Computed values

Compound & Symmetry & System & Functional & Remark & Result \\
\hline
MoNi5 intermetallic & Cmmm & (100) face, 5.3 Å thick film & PET-OMat-S (machine-learned potential) & - & surface energy 2.6 J/m² \\
PtZnIn intermetallic & - & (110)-oriented slab, ~11 Å thick, outermost In replaced by Ga & DFT (LDA) & doubtful: the k-mesh, or the interpolation on it, may be too coarse & work function 4.4 eV \\
ZrRuFeSn & F-43m & (110) surface, 4.4 Å film & DFT-PBEsol & - & density of states within about 0.2 eV of the Fermi level 1.049 states/eV per atom; spin polarisation near the Fermi level -67.68 %; largest spin moment on one atom 1.541 μB \\
SiBi3O7 & C222_1 & - & SevenNet-l3i5 (machine-learned potential) & - & formation energy -1.5 eV per atom \\
Cd7HgSe8 & P3m1 & neutral Se vacancy (site 6 of 8), 48-atom cell, from the pure elements & DFT-PBEsol & - & formation energy 2.8 eV \\
NiB2O4 & C2/c & Br_O center (site 1 of 2), 6.25% Br doping & DFT-r2SCAN & not the ground state & net spin moment of the cell 7 μB; largest spin moment on one atom 1.695 μB \\
yttrium iron fluoride YFeF6 & C2/m & - & SCAN+rVV10 & doubtful & mean electron effective mass 6.46 electron masses \\
Ge2Si5C & Cm & (010) face, 7.3 Å thick film & DFT-HSE06 & - & calculated band gap 0.9 eV \\
Sr4Cu4Si7Ge & Cm & - & DFT-r2SCAN & - & bulk modulus 75 GPa \\
LaPd4Sn2 intermetallic & P4_2/mnm & - & DFT-r2SCAN & - & calculated band gap 0.0 eV \\
sillimanite (Al2SiO5) & - & silicon-site vanadium, 1 out of 4 & HISS & - & calculated gap between filled and empty levels 4.357 eV; net spin moment of the cell 1 μB; largest spin moment on one atom 0.772 μB \\
Cs2CdGeS2O2 & C2 & - & DFT-PBEsol & - & volume 25 Å³ per atom \\